DFT results

## bridgmanite (MgSiO3) in Pnma, (001) surface, ending in 2 O over O, from the bulk band edges
r2SCAN results
CBM depth below vacuum: 0.62 eV

## AgPtGaO4(110) surface in Imma, terminated by half a plane of Ag, with 2 O beneath, from the bulk band edges
r2SCAN results
CBM depth below vacuum: 4.36 eV

## ordered BeTe0.75Se0.25(001) surface in P-4m2, terminated by half a plane of Be, with Te, Be, Te, Be and Te beneath, from the bulk band edges
r2SCAN results
CBM depth below vacuum: 2.93 eV

## BeZnGe2As4 in I-4, (001) surface, ending in half a plane of ZnGe over 2 As, from the bulk band edges
r2SCAN results
CBM depth below vacuum: 3.57 eV

## Sr3Sc2O6(103) surface in I4/mmm, Sr-terminated, with 2 O beneath, from the bulk band edges
r2SCAN results
CBM depth below vacuum: 0.42 eV

## SrTaF7(001) surface in P2_1/m, terminated by half a plane of F, with half a plane of F and TaF2 beneath, from the bulk band edges
HSE06 results
CBM depth below vacuum: 3.48 eV

## Mg3HgS4 in P-43m, (110) surface, ending in MgHgS2 over Mg2S2, from the bulk band edges
r2SCAN results
CBM depth below vacuum: 4.33 eV

## schafarzikite-type NiSb2O4(210) surface, terminated by SbO2 (out of Ni2Sb2O4), with SbO2, SbO (out of SbO2), O, Ni2Sb2, O, O, 2 O (out of SbO2), 2 O (out of SbO2), Ni2Sb2O2 (out of Ni2Sb2O4) and SbO2 beneath, from the bulk band edges
HSE06 results
CBM depth below vacuum: 4.15 eV

## CrThS3(010) surface in Pnma, terminated by half a plane of Cr, with S beneath, from the bulk band edges
r2SCAN results
CBM depth below vacuum: 4.64 eV

## Cu3VTe2Se2(010) surface in Cmm2, terminated by half a plane of Cu, with Se beneath, from the bulk band edges
HSE06 results
CBM depth below vacuum: 3.37 eV

## anti-Ruddlesden-Popper Sr4P2O(001) surface, Sr-terminated, with P beneath, from the bulk band edges
r2SCAN+rVV10 results
CBM depth below vacuum: 1.96 eV

## Al4SnO7(210) surface in Pmn2_1, AlO3-terminated, with Al beneath, from the bulk band edges
r2SCAN results
CBM depth below vacuum: 3.14 eV

## NbS2Cl2 in C2/m, (001) surface, ending in S over 2 Cl, S and 2 Nb, from the bulk band edges
r2SCAN+rVV10 results
CBM depth below vacuum: 4.10 eV

## BaMg2Bi2(10-11) surface in P-3m1, Mg-terminated, with Bi beneath, from the bulk band edges
r2SCAN+rVV10 results
CBM depth below vacuum: 2.69 eV

## Mg2ZnS3 in Cc, (33-1) surface, ending in Mg2ZnS3 over Mg2ZnS3, from the bulk band edges
HSE06 results
CBM depth below vacuum: 2.98 eV

## SrGa2O4(100) surface in P2_1/c, terminated by half a plane of O, with half a plane of Sr, half a plane of O and O beneath, from the bulk band edges
HSE06 results
CBM depth below vacuum: 1.82 eV

## BaCuTaSe4 in P21/m, (102) surface, ending in Se (out of 3 Se) over Cu, Ta, Ba, Se, 2 Se (out of 3 Se) and 3 Se, from the bulk band edges
HSE06 results
CBM depth below vacuum: 3.53 eV

## Gd5Y11O24(01-1) surface in P1, YO2-terminated, with O beneath, from the bulk band edges
HSE06 results
CBM depth below vacuum: 0.37 eV

## BaSrCu2O4(110) surface in Amm2, BaSrCu2O4-terminated, with BaSrCu2O4 beneath, from the bulk band edges
r2SCAN results
CBM depth below vacuum: 2.74 eV

## spinel FeSc2S4(110) surface, terminated by half a plane of ScS2, with FeScS2 beneath, from the bulk band edges
r2SCAN results
CBM depth below vacuum: 4.88 eV

## Sm2OS2(001) surface in P2_1/c, S-terminated, with S and O beneath, from the bulk band edges
HSE06 results
remark: 4f levels left out
CBM depth below vacuum: 3.29 eV

## defect chalcopyrite MnGa2S4(102) surface, MnGa2S4-terminated, with MnGa2S4 beneath, from the bulk band edges
HSE06 results
CBM depth below vacuum: 3.63 eV

## TbN in Fm-3m, (100) surface, ending in TbN over TbN, from the bulk band edges
HSE06 results
remark: 4f levels left out
CBM depth below vacuum: 2.89 eV

## Ba2GdCl7(010) surface in P2_1/c, Cl-terminated, with Gd beneath, from the bulk band edges
r2SCAN+rVV10 results
CBM depth below vacuum: 3.76 eV

## kieserite-type ZnSeO4·H2O(111) surface, O-terminated, with O beneath, from the bulk band edges
r2SCAN results
CBM depth below vacuum: 4.62 eV

## La3InTe6(110) surface in Cmc2_1, Te-terminated, with La, Te, Te, La, Te, In and LaTe beneath, from the bulk band edges
r2SCAN+rVV10 results
CBM depth below vacuum: 4.02 eV

## tetragonal LaOF in P4/nmm, (100) surface, ending in LaOF over LaOF, from the bulk band edges
HSE06 results
CBM depth below vacuum: -0.69 eV

## SrCu2GeS4(10-10) surface in P3_221, terminated by half a plane of S, with Ge beneath, from the bulk band edges
HSE06 results
CBM depth below vacuum: 3.13 eV

## Na2MnP2O7(001) surface in P-1, NaO-terminated, with P beneath, from the bulk band edges
HSE06 results
CBM depth below vacuum: -0.13 eV

## Ca4SbAsO in I4mm, (110) surface, ending in half a plane of Ca over Ca2SbAsO, from the bulk band edges
HSE06 results
CBM depth below vacuum: 0.96 eV

## Cd3BeTe4(210) surface in P-43m, terminated by Be (out of CdBe), with Te, half a plane of Cd and Te beneath, from the bulk band edges
HSE06 results
CBM depth below vacuum: 3.49 eV

## Al2GeSe(101) surface in I-42d, terminated by half a plane of Al, with Ge beneath, from the bulk band edges
HSE06 results
CBM depth below vacuum: 3.52 eV